Formula & Space group & Functional & Result & experiment \\
\hline
InMoSbO6 & P42nm & r²SCAN & gap slope with pressure -3.8 meV/GPa; computed gap slope with log volume 0.79 eV; computed least direct gap slope with log volume 1.01 eV; log moment slope with log volume 0.16; hydrostatic bulk modulus 208 GPa & - \\
tetragonal OSeSr2 & P4/nmm & r2SCAN+rVV10 & gap slope with pressure -41.6 meV/GPa; computed gap slope with log volume 2.26 eV; computed least direct gap slope with log volume 2.15 eV; hydrostatic bulk modulus 54.4 GPa & - \\
Rb2Bi(IO3)5 & Aem2 & r²SCAN & gap slope with pressure -55.2 meV/GPa; computed gap slope with log volume 1.52 eV; computed least direct gap slope with log volume 1.92 eV; hydrostatic bulk modulus 27.6 GPa & - \\
BaNbAsO6 & P312 & r²SCAN & gap slope with pressure 4.2 meV/GPa; computed gap slope with log volume -0.40 eV; computed least direct gap slope with log volume -0.40 eV; hydrostatic bulk modulus 95.4 GPa & - \\
C8H14N4OS & P-1 & r2SCAN+rVV10 & gap slope with pressure -36.4 meV/GPa; computed gap slope with log volume 0.42 eV; computed least direct gap slope with log volume 0.39 eV; hydrostatic bulk modulus 11.5 GPa & - \\
cubic Bi2MnS4 & Fd-3m & r2SCAN+rVV10 & gap slope with pressure -17.6 meV/GPa; computed gap slope with log volume 1.13 eV; computed least direct gap slope with log volume 0.49 eV; log moment slope with log volume 0.15; hydrostatic bulk modulus 64.2 GPa & - \\
C8H5NO6 & C2/c & r2SCAN+rVV10 & gap slope with pressure -33.7 meV/GPa; computed gap slope with log volume 0.50 eV; computed least direct gap slope with log volume 1.36 eV; hydrostatic bulk modulus 14.9 GPa & - \\
trigonal GaHPRb & P3m1 & r²SCAN & gap slope with pressure 95.2 meV/GPa; computed gap slope with log volume -3.57 eV; computed least direct gap slope with log volume -3.57 eV; hydrostatic bulk modulus 37.5 GPa & - \\
tetragonal P2S8Ti & P-4n2 & r2SCAN+rVV10 & gap slope with pressure -126 meV/GPa; computed gap slope with log volume 1.95 eV; computed least direct gap slope with log volume 1.95 eV; hydrostatic bulk modulus 15.4 GPa & - \\
monoclinic B3CdKO6 & C2/c & r²SCAN & gap slope with pressure 69.4 meV/GPa; computed gap slope with log volume -2.80 eV; computed least direct gap slope with log volume -3.19 eV; hydrostatic bulk modulus 40.4 GPa & - \\
monoclinic Ag2CuF6Rh & P21/c & r²SCAN & gap slope with pressure 1.9 meV/GPa; computed gap slope with log volume -0.17 eV; computed least direct gap slope with log volume -0.40 eV; hydrostatic bulk modulus 89.8 GPa & - \\
rhombohedral AsBrCaMg & R-3m & r2SCAN+rVV10 & gap slope with pressure -17.7 meV/GPa; computed gap slope with log volume 0.47 eV; computed least direct gap slope with log volume 0.10 eV; hydrostatic bulk modulus 26.5 GPa & - \\
triclinic C17H16N2 & P-1 & r2SCAN+rVV10 & gap slope with pressure -86.0 meV/GPa; computed gap slope with log volume 1.00 eV; computed least direct gap slope with log volume 0.91 eV; hydrostatic bulk modulus 11.6 GPa & - \\
monoclinic C6H9KO8 & P21 & r2SCAN+rVV10 & gap slope with pressure -32.8 meV/GPa; computed gap slope with log volume 1.00 eV; computed least direct gap slope with log volume 0.73 eV; hydrostatic bulk modulus 30.5 GPa & - \\
orthorhombic digallium pentatelluride & Cmc21 & r2SCAN+rVV10 & gap slope with pressure -48.3 meV/GPa; computed gap slope with log volume 0.89 eV; hydrostatic bulk modulus 18.5 GPa & - \\
monoclinic CsP2S7Sc & C2 & r2SCAN+rVV10 & gap slope with pressure -8.6 meV/GPa; computed gap slope with log volume 0.15 eV; computed least direct gap slope with log volume 0.15 eV; hydrostatic bulk modulus 17.5 GPa & - \\
tetragonal BrCl5Cs2Pt & I4mm & r2SCAN+rVV10 & gap slope with pressure -129 meV/GPa; computed gap slope with log volume 2.05 eV; computed least direct gap slope with log volume 2.05 eV; hydrostatic bulk modulus 15.9 GPa & - \\
orthorhombic strontium thiogallate & Fddd & r²SCAN & gap slope with pressure -9.4 meV/GPa; computed gap slope with log volume 0.39 eV; computed least direct gap slope with log volume 0.50 eV; hydrostatic bulk modulus 41.7 GPa & - \\
orthorhombic O2PdSr & Cmcm & r²SCAN & gap slope with pressure -59.5 meV/GPa; computed gap slope with log volume 4.25 eV; computed least direct gap slope with log volume 3.51 eV; hydrostatic bulk modulus 71.5 GPa & - \\
cubic CaSiO3 perovskite & Pm-3m & r²SCAN & gap slope with pressure 65.8 meV/GPa; computed gap slope with log volume -16.0 eV; computed least direct gap slope with log volume -16.6 eV; hydrostatic bulk modulus 244 GPa & bulk modulus = 236 GPa (cubic perovskite, 300 K, isothermal, compression) \\
monoclinic C6H4Cl2N2NiO & P2/c & r2SCAN+rVV10 & gap slope with pressure -55.1 meV/GPa; computed gap slope with log volume 1.38 eV; computed least direct gap slope with log volume 0.75 eV; log moment slope with log volume 0.02; hydrostatic bulk modulus 25.0 GPa & - \\
hexagonal BeNaSb & P63/mmc & r²SCAN & gap slope with pressure 1.7 meV/GPa; computed gap slope with log volume -0.05 eV; computed least direct gap slope with log volume -0.10 eV; hydrostatic bulk modulus 30.5 GPa & - \\
TiWO4 & P2/m & r2SCAN+U & gap slope with pressure -6.3 meV/GPa; computed gap slope with log volume 1.52 eV; computed least direct gap slope with log volume 1.37 eV; log moment slope with log volume 0.58; hydrostatic bulk modulus 242 GPa & - \\
BaS4O13 & C2/c & r²SCAN & gap slope with pressure 65.6 meV/GPa; computed gap slope with log volume -1.30 eV; computed least direct gap slope with log volume -1.33 eV; hydrostatic bulk modulus 19.8 GPa & - \\
orthorhombic PSbSr2Zn & Cmc21 & r2SCAN+rVV10 & gap slope with pressure -28.3 meV/GPa; computed gap slope with log volume 1.17 eV; computed least direct gap slope with log volume 1.02 eV; hydrostatic bulk modulus 41.5 GPa & - \\
Zn2CrTa2O8 & P-1 & r2SCAN+U & gap slope with pressure -77.1 meV/GPa; computed gap slope with log volume 9.21 eV; computed least direct gap slope with log volume 9.07 eV; log moment slope with log volume 0.23; hydrostatic bulk modulus 119 GPa & - \\
rhombohedral As2Cs4Hg & R-3m & r2SCAN+rVV10 & gap slope with pressure 126 meV/GPa; computed gap slope with log volume -1.79 eV; computed least direct gap slope with log volume -2.70 eV; hydrostatic bulk modulus 14.2 GPa & - \\
monoclinic Cu2SSiTe3Zn & Cm & r²SCAN & gap slope with pressure 26.1 meV/GPa; computed gap slope with log volume -1.63 eV; computed least direct gap slope with log volume -2.92 eV; hydrostatic bulk modulus 62.2 GPa & - \\
monoclinic GdNaO8S2 & P21/m & r²SCAN & gap slope with pressure 20.6 meV/GPa; computed gap slope with log volume -0.83 eV; computed least direct gap slope with log volume -0.81 eV; log moment slope with log volume 0.00; hydrostatic bulk modulus 40.4 GPa & - \\
tetragonal CrGeMoO6 & P42nm & r2SCAN+U & gap slope with pressure -6.3 meV/GPa; computed gap slope with log volume 1.58 eV; computed least direct gap slope with log volume 1.58 eV; log moment slope with log volume 0.32; hydrostatic bulk modulus 248 GPa & - \\
rhombohedral Ag3LaSe3 & R-3 & r2SCAN+rVV10 & gap slope with pressure 10.9 meV/GPa; computed gap slope with log volume -0.52 eV; computed least direct gap slope with log volume -0.52 eV; hydrostatic bulk modulus 48.2 GPa & - \\
trigonal AgF6Mg & P-31c & r²SCAN & gap slope with pressure -20.9 meV/GPa; computed gap slope with log volume 0.93 eV; computed least direct gap slope with log volume 1.29 eV; log moment slope with log volume 0.08; hydrostatic bulk modulus 44.4 GPa & - \\